Relaxed structures from a DFT study of Si2H6 adsorbed on hydroxylated β-Ga2O3(010), with 5.8 terminal OH and 5.8 bridging OH per nm²

They can include metastable forms and reference structures, such as a clean host or a free molecule. Learned potentials proposed many of the starting structures, and made any amorphous part.

A slab (Ga48H38O88Si2), relaxed in r2SCAN+rVV10 with the first 64 atoms held:
176
Lattice="11.595 0 0 -2.9132 11.8541 0 0 0 33" pbc="T T F"
H 0.086 2.013 5
H 5.877 2.017 5.003
H 3.481 5.823 5.08
H 9.279 5.826 5.08
H 0.776 6.104 5.14
H 6.575 6.106 5.142
H 3.143 9.469 5.338
H 8.938 9.467 5.337
O 2.661 6.245 5.365
O 8.458 6.245 5.366
O -0.102 5.953 5.536
O 5.697 5.956 5.538
O 2.764 10.25 5.752
O 8.56 10.249 5.751
O -0.211 1.915 5.909
O 5.583 1.913 5.912
H -0.789 7.461 6.334
H 5.008 7.463 6.335
H 4.661 0.448 6.402
H 10.461 0.448 6.402
H -1.98 11.414 6.382
H 3.818 11.414 6.382
H 4.384 3.201 6.571
H 10.173 3.206 6.567
Ga 0.117 4.928 7.009
Ga 5.914 4.929 7.009
Ga 2.827 6.977 6.999
Ga 8.624 6.977 7
O 1.466 0.061 7.066
O 7.263 0.061 7.067
O -1.32 7.886 7.054
O 4.476 7.888 7.054
O 1.3 11.826 7.138
O 7.098 11.827 7.137
O 1.547 3.789 7.156
O 7.344 3.789 7.156
O 4.306 3.982 7.152
O 10.102 3.982 7.155
O 1.374 8.075 7.207
O 7.172 8.075 7.207
Ga 1.709 9.922 7.244
Ga 7.506 9.922 7.244
Ga 1.116 1.959 7.26
Ga 6.912 1.959 7.261
Ga 2.921 4.041 8.534
Ga 8.717 4.042 8.535
Ga 4.236 1.048 8.644
Ga 10.034 1.049 8.644
O 2.686 2.036 8.598
O 8.483 2.036 8.598
O 0.06 5.902 8.586
O 5.857 5.903 8.587
O 2.857 5.961 8.554
O 8.654 5.961 8.554
Ga -0.029 7.827 8.558
Ga 5.768 7.827 8.558
O 0.17 9.835 8.603
O 5.967 9.835 8.604
Ga -1.381 10.825 8.586
Ga 4.416 10.825 8.587
O 2.834 9.941 8.747
O 8.632 9.941 8.747
O 0.025 1.931 8.768
O 5.823 1.93 8.769
O 4.15 3.977 10.048
O 9.947 3.978 10.046
O -1.293 7.88 10.04
O 4.504 7.881 10.039
O 1.542 3.847 10.133
O 7.338 3.847 10.132
Ga -0.035 4.836 10.066
Ga 5.761 4.837 10.068
Ga 2.897 7.004 10.07
Ga 8.695 7.003 10.072
O 1.33 8.014 10.139
O 7.128 8.014 10.139
O 4.275 0.048 10.188
O 10.074 0.049 10.188
Ga 1.33 1.869 10.22
Ga 7.128 1.867 10.22
Ga 1.549 9.992 10.212
Ga 7.347 9.994 10.213
O -1.402 11.814 10.157
O 4.396 11.813 10.158
Ga 2.984 4.042 11.564
Ga 8.779 4.041 11.559
O 0.049 5.901 11.566
O 5.844 5.902 11.568
O 2.816 5.961 11.588
O 8.612 5.959 11.59
Ga -0.128 7.818 11.566
Ga 5.674 7.82 11.561
O 0.09 9.8 11.648
O 5.89 9.802 11.646
Ga 4.353 1.065 11.731
Ga 10.152 1.067 11.731
O 0.173 1.925 11.744
O 5.969 1.922 11.741
O 2.775 2.059 11.658
O 8.573 2.059 11.656
O 2.707 9.938 11.744
O 8.506 9.941 11.746
Ga -1.478 10.814 11.714
Ga 4.319 10.811 11.713
O 4.287 4.003 13.005
O 10.086 4.005 12.999
O -1.411 7.841 13.024
O 4.389 7.852 13.016
Ga 0.081 4.887 13.081
Ga 5.873 4.887 13.084
Ga 2.804 6.967 13.126
Ga 8.599 6.957 13.134
O 4.262 0.03 13.249
O 1.638 3.911 13.173
O 7.431 3.906 13.165
O 1.243 7.942 13.16
O 7.046 7.946 13.159
Ga 1.438 9.958 13.228
Ga 7.241 9.962 13.23
O 10.063 0.035 13.251
Ga 1.413 1.895 13.259
Ga 7.204 1.893 13.258
O -1.439 11.827 13.266
O 4.361 11.826 13.263
Ga 3.205 3.993 14.527
Ga 8.998 3.993 14.509
Ga -0.29 7.845 14.536
Ga 5.512 7.849 14.522
O 0.022 1.97 14.644
O 5.817 1.964 14.643
O 2.784 2.16 14.634
O 8.577 2.163 14.633
O 0.098 5.941 14.606
O 5.907 5.949 14.601
O 0.036 9.693 14.581
O 5.84 9.697 14.581
O 2.879 5.9 14.659
O 8.647 5.885 14.669
O 2.739 9.887 14.728
O 8.533 9.891 14.742
Ga 4.21 1.017 14.818
Ga 10.008 1.026 14.817
Ga -1.41 10.797 14.81
Ga 4.389 10.795 14.806
H -0.029 2.747 15.229
H 5.743 2.752 15.214
H -0.377 5.454 15.322
H 5.46 5.467 15.336
H 3.416 6.403 15.337
H 9.178 6.39 15.354
H 2.206 10.289 15.455
H 7.998 10.308 15.46
O 4.541 4.046 15.866
O 10.308 4.053 15.874
O -1.366 7.5 16.02
O 4.477 7.519 16.03
O 1.516 11.84 16.284
O 7.312 11.852 16.285
H 1.496 7.875 16.365
H -1.76 8.277 16.429
O -1.244 11.521 16.447
O 4.549 11.514 16.446
H 1.537 4.379 16.51
H 4.123 8.304 16.459
H 0.849 0.086 16.734
H 6.638 0.073 16.733
H 0.639 11.688 16.68
H 6.435 11.693 16.678
H 4.237 3.98 16.775
H 10.002 3.971 16.781
Si 1.487 7.378 17.765
Si 1.561 5.026 17.852
H 2.707 7.906 18.43
H 2.82 4.583 18.515
H 0.297 7.893 18.48
H 0.422 4.471 18.629

A slab (Ga48H38O88Si2), relaxed in r2SCAN+rVV10 with the first 64 atoms held:
176
Lattice="11.595 0 0 -2.9132 11.8541 0 0 0 33" pbc="T T F"
H 0.086 2.013 5
H 5.877 2.017 5.003
H 3.481 5.823 5.08
H 9.279 5.826 5.08
H 0.776 6.104 5.14
H 6.575 6.106 5.142
H 3.143 9.469 5.338
H 8.938 9.467 5.337
O 2.661 6.245 5.365
O 8.458 6.245 5.366
O -0.102 5.953 5.536
O 5.697 5.956 5.538
O 2.764 10.25 5.752
O 8.56 10.249 5.751
O -0.211 1.915 5.909
O 5.583 1.913 5.912
H -0.789 7.461 6.334
H 5.008 7.463 6.335
H 4.661 0.448 6.402
H 10.461 0.448 6.402
H -1.98 11.414 6.382
H 3.818 11.414 6.382
H 4.384 3.201 6.571
H 10.173 3.206 6.567
Ga 0.117 4.928 7.009
Ga 5.914 4.929 7.009
Ga 2.827 6.977 6.999
Ga 8.624 6.977 7
O 1.466 0.061 7.066
O 7.263 0.061 7.067
O -1.32 7.886 7.054
O 4.476 7.888 7.054
O 1.3 11.826 7.138
O 7.098 11.827 7.137
O 1.547 3.789 7.156
O 7.344 3.789 7.156
O 4.306 3.982 7.152
O 10.102 3.982 7.155
O 1.374 8.075 7.207
O 7.172 8.075 7.207
Ga 1.709 9.922 7.244
Ga 7.506 9.922 7.244
Ga 1.116 1.959 7.26
Ga 6.912 1.959 7.261
Ga 2.921 4.041 8.534
Ga 8.717 4.042 8.535
Ga 4.236 1.048 8.644
Ga 10.034 1.049 8.644
O 2.686 2.036 8.598
O 8.483 2.036 8.598
O 0.06 5.902 8.586
O 5.857 5.903 8.587
O 2.857 5.961 8.554
O 8.654 5.961 8.554
Ga -0.029 7.827 8.558
Ga 5.768 7.827 8.558
O 0.17 9.835 8.603
O 5.967 9.835 8.604
Ga -1.381 10.825 8.586
Ga 4.416 10.825 8.587
O 2.834 9.941 8.747
O 8.632 9.941 8.747
O 0.025 1.931 8.768
O 5.823 1.93 8.769
O 4.15 3.978 10.048
O 9.947 3.978 10.048
O -1.293 7.88 10.04
O 4.504 7.882 10.039
O 1.542 3.847 10.134
O 7.338 3.847 10.133
Ga -0.035 4.837 10.067
Ga 5.761 4.838 10.069
Ga 2.898 7.004 10.071
Ga 8.695 7.002 10.073
O 1.33 8.014 10.14
O 7.128 8.015 10.139
O 4.275 0.048 10.188
O 10.074 0.05 10.189
Ga 1.329 1.869 10.221
Ga 7.127 1.867 10.22
Ga 1.549 9.992 10.213
Ga 7.348 9.994 10.213
O -1.402 11.814 10.158
O 4.395 11.813 10.158
Ga 2.985 4.043 11.565
Ga 8.78 4.041 11.561
O 0.048 5.901 11.568
O 5.844 5.902 11.569
O 2.816 5.961 11.589
O 8.611 5.959 11.591
Ga -0.128 7.818 11.567
Ga 5.673 7.821 11.563
O 0.09 9.799 11.649
O 5.89 9.802 11.648
Ga 4.352 1.064 11.733
Ga 10.151 1.066 11.733
O 0.173 1.925 11.745
O 5.969 1.922 11.743
O 2.775 2.06 11.66
O 8.573 2.059 11.658
O 2.706 9.939 11.746
O 8.505 9.942 11.748
Ga -1.478 10.814 11.715
Ga 4.319 10.812 11.714
O 4.286 4.005 13.007
O 10.085 4.006 13.002
O -1.412 7.842 13.024
O 4.387 7.853 13.017
Ga 0.08 4.887 13.084
Ga 5.873 4.89 13.086
Ga 2.803 6.966 13.127
Ga 8.598 6.957 13.135
O 1.638 3.911 13.175
O 7.43 3.907 13.168
O 1.243 7.942 13.163
O 7.044 7.947 13.16
Ga 1.439 9.958 13.231
Ga 7.241 9.961 13.232
O 4.261 0.03 13.252
O 10.064 0.035 13.255
Ga 1.413 1.896 13.26
Ga 7.203 1.894 13.26
O -1.438 11.827 13.267
O 4.361 11.827 13.265
Ga 3.203 3.995 14.528
Ga 8.996 3.994 14.513
Ga -0.292 7.845 14.536
Ga 5.508 7.85 14.525
O 0.021 1.971 14.644
O 5.817 1.963 14.646
O 2.783 2.162 14.636
O 8.575 2.164 14.635
O 0.095 5.941 14.611
O 5.905 5.952 14.605
O 0.035 9.693 14.584
O 5.84 9.697 14.584
O 2.876 5.9 14.662
O 8.644 5.887 14.671
O 2.739 9.89 14.733
O 8.533 9.891 14.745
Ga 4.209 1.019 14.82
Ga 10.006 1.029 14.82
Ga -1.409 10.799 14.811
Ga 4.39 10.798 14.809
H -0.011 2.738 15.243
H 5.741 2.754 15.214
H -0.385 5.454 15.323
H 5.457 5.466 15.337
H 3.413 6.407 15.338
H 9.176 6.394 15.354
H 2.206 10.295 15.458
H 8 10.312 15.462
O 4.548 4.046 15.862
O 10.299 4.056 15.884
O -1.374 7.505 16.017
O 4.464 7.521 16.029
O 1.515 11.841 16.285
O 7.316 11.853 16.286
H 1.493 7.866 16.38
H -1.774 8.284 16.414
H 4.098 8.306 16.446
O -1.246 11.527 16.447
O 4.552 11.519 16.447
H 1.528 4.355 16.504
H 0.843 0.084 16.735
H 6.643 0.083 16.732
H 0.638 11.689 16.683
H 6.441 11.694 16.682
H 4.249 3.978 16.773
H 9.983 4 16.789
Si 1.57 5 17.846
Si 1.467 7.352 17.775
H 2.849 4.576 18.481
H 0.262 7.847 18.479
H 2.672 7.884 18.463
H 0.457 4.426 18.645

A slab (Ga48H38O88Si2), relaxed in r2SCAN+rVV10 with the first 64 atoms held:
176
Lattice="11.595 0 0 -2.9132 11.8541 0 0 0 33" pbc="T T F"
H 0.086 2.013 5
H 5.877 2.017 5.003
H 3.481 5.823 5.08
H 9.279 5.826 5.08
H 0.776 6.104 5.14
H 6.575 6.106 5.142
H 3.143 9.469 5.338
H 8.938 9.467 5.337
O 2.661 6.245 5.365
O 8.458 6.245 5.366
O -0.102 5.953 5.536
O 5.697 5.956 5.538
O 2.764 10.25 5.752
O 8.56 10.249 5.751
O -0.211 1.915 5.909
O 5.583 1.913 5.912
H -0.789 7.461 6.334
H 5.008 7.463 6.335
H 4.661 0.448 6.402
H 10.461 0.448 6.402
H -1.98 11.414 6.382
H 3.818 11.414 6.382
H 4.384 3.201 6.571
H 10.173 3.206 6.567
Ga 0.117 4.928 7.009
Ga 5.914 4.929 7.009
Ga 2.827 6.977 6.999
Ga 8.624 6.977 7
O 1.466 0.061 7.066
O 7.263 0.061 7.067
O -1.32 7.886 7.054
O 4.476 7.888 7.054
O 1.3 11.826 7.138
O 7.098 11.827 7.137
O 1.547 3.789 7.156
O 7.344 3.789 7.156
O 4.306 3.982 7.152
O 10.102 3.982 7.155
O 1.374 8.075 7.207
O 7.172 8.075 7.207
Ga 1.709 9.922 7.244
Ga 7.506 9.922 7.244
Ga 1.116 1.959 7.26
Ga 6.912 1.959 7.261
Ga 2.921 4.041 8.534
Ga 8.717 4.042 8.535
Ga 4.236 1.048 8.644
Ga 10.034 1.049 8.644
O 2.686 2.036 8.598
O 8.483 2.036 8.598
O 0.06 5.902 8.586
O 5.857 5.903 8.587
O 2.857 5.961 8.554
O 8.654 5.961 8.554
Ga -0.029 7.827 8.558
Ga 5.768 7.827 8.558
O 0.17 9.835 8.603
O 5.967 9.835 8.604
Ga -1.381 10.825 8.586
Ga 4.416 10.825 8.587
O 2.834 9.941 8.747
O 8.632 9.941 8.747
O 0.025 1.931 8.768
O 5.823 1.93 8.769
O 4.15 3.979 10.048
O 9.948 3.978 10.047
O -1.293 7.88 10.04
O 4.504 7.88 10.04
O 1.542 3.848 10.133
O 7.339 3.846 10.132
Ga -0.036 4.838 10.069
Ga 5.763 4.837 10.068
Ga 2.897 7.002 10.074
Ga 8.695 7.003 10.073
O 1.33 8.014 10.14
O 7.128 8.015 10.14
O 4.274 0.049 10.188
O 10.074 0.048 10.188
Ga 1.329 1.869 10.22
Ga 7.128 1.867 10.22
Ga 1.55 9.993 10.212
Ga 7.348 9.992 10.214
O -1.402 11.814 10.157
O 4.396 11.813 10.158
Ga 2.983 4.044 11.561
Ga 8.782 4.04 11.561
O 0.049 5.902 11.569
O 5.847 5.902 11.568
O 2.815 5.961 11.595
O 8.612 5.957 11.589
Ga -0.128 7.819 11.566
Ga 5.67 7.819 11.565
O 0.09 9.8 11.647
O 5.888 9.799 11.649
Ga 4.352 1.066 11.732
Ga 10.152 1.063 11.732
O 0.172 1.925 11.742
O 5.97 1.921 11.742
O 2.775 2.062 11.659
O 8.575 2.058 11.658
O 2.706 9.941 11.746
O 8.505 9.941 11.749
Ga -1.478 10.814 11.713
Ga 4.32 10.812 11.715
O 4.291 4.006 13
O 10.091 4.005 13.001
O -1.412 7.841 13.021
O 4.385 7.843 13.021
Ga 0.08 4.897 13.09
Ga 5.88 4.889 13.084
Ga 2.799 6.959 13.141
Ga 8.599 6.952 13.135
O 1.636 3.914 13.173
O 7.434 3.904 13.164
O 1.243 7.944 13.164
O 7.047 7.944 13.165
Ga 1.439 9.96 13.23
Ga 7.241 9.957 13.235
O 4.261 0.034 13.252
O 10.063 0.031 13.254
Ga 1.409 1.9 13.258
Ga 7.206 1.894 13.258
O -1.441 11.833 13.262
O 4.363 11.827 13.265
Ga 3.212 3.995 14.517
Ga 9.007 3.991 14.513
Ga 5.505 7.846 14.529
Ga -0.293 7.85 14.537
O 0.019 1.968 14.644
O 5.817 1.967 14.642
O 2.781 2.166 14.634
O 8.577 2.164 14.637
O 5.905 5.946 14.605
O 0.096 5.951 14.619
O 0.03 9.701 14.574
O 5.838 9.694 14.584
O 2.857 5.888 14.68
O 8.646 5.877 14.669
O 2.737 9.894 14.732
Ga 4.208 1.024 14.82
Ga 10.005 1.024 14.819
O 8.533 9.897 14.758
Ga -1.41 10.809 14.807
Ga 4.39 10.796 14.809
H -0.039 2.746 15.228
H 5.761 2.743 15.229
H -0.36 5.454 15.341
H 5.45 5.462 15.334
H 9.184 6.394 15.344
H 3.393 6.394 15.36
H 2.205 10.301 15.456
H 7.996 10.336 15.465
O 4.532 4.042 15.871
O 10.329 4.046 15.871
O -1.431 7.541 15.99
O 4.46 7.506 16.024
H 1.366 8.019 16.313
H -1.945 8.312 16.251
O 1.522 11.846 16.285
O 7.316 11.844 16.282
O -1.234 11.548 16.436
O 4.554 11.522 16.445
H 4.081 8.277 16.455
H 0.853 0.092 16.737
H 6.644 0.083 16.732
H 0.648 11.701 16.69
H 6.441 11.685 16.68
H 4.228 4.04 16.782
H 10.027 4.02 16.782
Si 1.14 7.613 17.731
H 0.61 6.228 17.754
H 2.493 7.592 18.356
H -1.584 9.191 18.433
Si -0.185 9.128 18.919
H 0.427 10.478 18.872
H -0.203 8.676 20.336

A slab (Ga48H38O88Si2), relaxed in r2SCAN+rVV10 with the first 64 atoms held:
176
Lattice="11.595 0 0 -2.9132 11.8541 0 0 0 33" pbc="T T F"
H 0.086 2.013 5
H 5.877 2.017 5.003
H 3.481 5.823 5.08
H 9.279 5.826 5.08
H 0.776 6.104 5.14
H 6.575 6.106 5.142
H 3.143 9.469 5.338
H 8.938 9.467 5.337
O 2.661 6.245 5.365
O 8.458 6.245 5.366
O -0.102 5.953 5.536
O 5.697 5.956 5.538
O 2.764 10.25 5.752
O 8.56 10.249 5.751
O -0.211 1.915 5.909
O 5.583 1.913 5.912
H -0.789 7.461 6.334
H 5.008 7.463 6.335
H 4.661 0.448 6.402
H 10.461 0.448 6.402
H -1.98 11.414 6.382
H 3.818 11.414 6.382
H 4.384 3.201 6.571
H 10.173 3.206 6.567
Ga 0.117 4.928 7.009
Ga 5.914 4.929 7.009
Ga 2.827 6.977 6.999
Ga 8.624 6.977 7
O 1.466 0.061 7.066
O 7.263 0.061 7.067
O -1.32 7.886 7.054
O 4.476 7.888 7.054
O 1.3 11.826 7.138
O 7.098 11.827 7.137
O 1.547 3.789 7.156
O 7.344 3.789 7.156
O 4.306 3.982 7.152
O 10.102 3.982 7.155
O 1.374 8.075 7.207
O 7.172 8.075 7.207
Ga 1.709 9.922 7.244
Ga 7.506 9.922 7.244
Ga 1.116 1.959 7.26
Ga 6.912 1.959 7.261
Ga 2.921 4.041 8.534
Ga 8.717 4.042 8.535
Ga 4.236 1.048 8.644
Ga 10.034 1.049 8.644
O 2.686 2.036 8.598
O 8.483 2.036 8.598
O 0.06 5.902 8.586
O 5.857 5.903 8.587
O 2.857 5.961 8.554
O 8.654 5.961 8.554
Ga -0.029 7.827 8.558
Ga 5.768 7.827 8.558
O 0.17 9.835 8.603
O 5.967 9.835 8.604
Ga -1.381 10.825 8.586
Ga 4.416 10.825 8.587
O 2.834 9.941 8.747
O 8.632 9.941 8.747
O 0.025 1.931 8.768
O 5.823 1.93 8.769
O 1.545 3.847 10.149
O 4.156 3.969 10.057
O 9.952 3.977 10.06
Ga -0.033 4.845 10.071
Ga 5.768 4.834 10.062
Ga 2.894 7.003 10.072
Ga 8.697 7.001 10.072
O -1.296 7.894 10.053
O 4.502 7.884 10.053
O 4.277 0.048 10.206
O 10.071 0.04 10.195
Ga 1.321 1.875 10.212
Ga 7.117 1.87 10.216
O 7.345 3.843 10.154
O 1.327 8.021 10.159
O 7.125 8.01 10.156
Ga 1.557 9.992 10.21
Ga 7.351 9.985 10.204
O -1.398 11.823 10.157
O 4.394 11.817 10.164
Ga 2.989 4.044 11.551
Ga 8.793 4.041 11.566
O 0.037 5.918 11.581
O 5.844 5.891 11.579
O 2.817 5.962 11.606
O 8.62 5.961 11.608
Ga -0.131 7.834 11.57
Ga 5.67 7.807 11.564
Ga 10.152 1.046 11.739
O 2.776 2.06 11.708
O 8.577 2.056 11.693
O 0.095 9.813 11.7
O 5.889 9.79 11.681
Ga -1.482 10.818 11.696
Ga 4.321 10.806 11.706
Ga 4.354 1.052 11.756
O 0.17 1.916 11.756
O 5.963 1.935 11.77
O 2.706 9.937 11.771
O 8.506 9.934 11.761
O 10.066 4.02 13.049
O 4.267 4.021 13.072
Ga 0.055 4.912 13.095
Ga 5.873 4.863 13.077
Ga 2.798 6.973 13.139
Ga 8.618 6.977 13.133
O 4.417 7.801 13.067
O -1.394 7.864 13.074
Ga 1.406 1.91 13.25
Ga 7.238 1.888 13.239
O 1.612 3.925 13.174
O 7.432 3.891 13.227
O 7.045 7.938 13.21
O 1.245 7.956 13.212
Ga 7.222 9.943 13.224
O 4.278 0.039 13.332
O 10.082 0.017 13.287
Ga 1.456 9.955 13.25
O -1.423 11.829 13.284
O 4.362 11.826 13.262
Ga 3.076 4.05 14.492
Ga 8.997 3.973 14.565
Ga -0.27 7.816 14.58
Ga 5.519 7.857 14.563
O 5.867 1.931 14.747
O 0.052 1.976 14.677
O 8.573 2.13 14.708
O 2.765 2.224 14.723
O 0.119 5.928 14.658
O 2.872 5.93 14.723
O 5.971 5.864 14.707
O 8.569 5.914 14.743
O 0.094 9.683 14.72
O 5.86 9.701 14.659
Ga -1.409 10.699 14.716
Ga 10.041 1.028 14.83
Ga 4.205 1.087 14.842
O 8.545 9.828 14.775
O 2.807 9.864 14.766
Ga 4.43 10.841 14.817
H 6.938 5.856 14.944
H -0.008 2.769 15.243
H 5.951 2.689 15.343
H -0.351 5.423 15.371
H 3.424 6.441 15.395
H 9.15 6.444 15.401
H 8.01 10.259 15.478
H 2.256 10.002 15.552
H 5.106 4.95 15.725
O 10.33 4.059 15.911
O -1.416 7.483 16.035
O 4.505 4.22 16.089
O 4.512 7.455 16.088
H 7.372 0.827 16.214
O 10.4 0.052 16.341
H -1.881 8.262 16.356
O 4.614 11.742 16.379
O 3.96 0.271 16.464
H 4.11 8.228 16.498
O -1.51 11.496 16.467
H 0.53 0.074 16.657
H 2.226 0.16 16.666
H 10.022 4.09 16.822
H 6.641 11.696 16.772
Si 4.082 4.359 17.718
Si 4.724 0.115 17.905
H 3.063 5.413 17.901
H 2.47 10.644 18.024
H 5.711 1.2 18.142
H 3.522 3.041 18.081
H 5.31 4.659 18.484
H 3.678 0.205 18.96
